Simulation summary

bcc Zr; PBEsol+SOC; density of states within about 0.2 eV of the Fermi level 1.666 states/eV per atom; mean Fermi velocity 4.264 10⁵ m/s
NbWS2Se2, 2D sheet, +1.6% biaxial strain in its plane; LDA+SOC; density of states within about 0.2 eV of the Fermi level 0.475 states/eV per atom